First-principles data

With PET-OMAD-S (machine-learned potential), we obtain for stannite-type Cu2ZnSiTe4 a lowest optical phonon at the zone centre (negative if imaginary) of 50.63 cm⁻¹.

Calculations on D022 titanium trialuminide (I4/mmm) with MACE-MPA-0 (machine-learned potential) yield a lowest optical phonon at the zone centre (negative if imaginary) of 192.7 cm⁻¹.

Calculations on Ba3Sr3As2PBr3 (Cm) with DFT-r2SCAN yield a lowest optical phonon at the zone centre (negative if imaginary) of 61.14 cm⁻¹, a mean electronic relative permittivity of 5.138 and a long-wavelength refractive index (mean over directions) of 2.267.

With DFT-PBEsol, we obtain for AlB7N8 (P3m1) (biaxial ε∥ = -1%, (0001) plane) a lowest optical phonon at the zone centre (negative if imaginary) of 126.7 cm⁻¹, a mean lattice thermal conductivity at 300 K of 298.3 W/(m K), a lattice thermal conductivity across the c axis at 300 K of 388.1 W/(m K), a lattice thermal conductivity along the c axis at 300 K of 118.7 W/(m K) and a mean lattice thermal conductivity at 300 K with a single isotope of each element of 401.9 W/(m K).

Calculations on anti-CdI2-type dititanium monoxide (P-3m1) (-2% axial strain in the [1-100] direction) with DFT-HSE06 yield a lowest optical phonon at the zone centre (negative if imaginary) of 183.8 cm⁻¹.

With DFT-r2SCAN, we obtain for Li6YLuAs4 (C2/m) (biaxial ε∥ = +3%, (100) plane) a lowest optical phonon at the zone centre (negative if imaginary) of 75.00 cm⁻¹.

With DFT-r2SCAN, we obtain for LuCu4In (F-43m) a lowest optical phonon at the zone centre (negative if imaginary) of 115.0 cm⁻¹.

With DFT-HSE06, we obtain for ZrHfNiSi3 (Amm2) a lowest optical phonon at the zone centre (negative if imaginary) of 108.0 cm⁻¹.

Calculations on NbRh (P4/mmm) ([100]–[001] shear strain: +2.4%) with HISS yield a lowest optical phonon at the zone centre (negative if imaginary) of 160.3 cm⁻¹.

Calculations on In4GaAs3Sb2 (R3m) (under 1.5 GPa) with DFT-PBEsol yield a lowest optical phonon at the zone centre (negative if imaginary) of 24.61 cm⁻¹.

Calculations on Cs2RbTlPd2S4 (Cm) ([001]–[010] shear strain: +2.25%) with DFT-r2SCAN yield a lowest optical phonon at the zone centre (negative if imaginary) of 34.14 cm⁻¹, a mean electronic relative permittivity of 6.230 and a long-wavelength refractive index (mean over directions) of 2.496.

Calculations on YNiCu (P-6m2) with BEEF-vdW yield a lowest optical phonon at the zone centre (negative if imaginary) of 115.1 cm⁻¹.